* amorphous SiO₂ with 4.1 OH/nm², tricarbonyl(1,3-cyclohexadiene)ruthenium adsorbed on a full inhibitor layer of butylphosphonic acid (bound by BuPO3H2 + OH* → PC4H10O3* + H2O; 3.4 per nm²), 1.45 nm² periodic slab, gas held at 10 Pa: transition-state theory on r²SCAN+rVV10 (remark: not checked against measurements; one patch of a glass that a learned potential made; the slab has a lower form; with estimated vibrations) log10 of the equilibrium fractional coverage by the intact molecule, ignoring reactions (250 °C) -8.7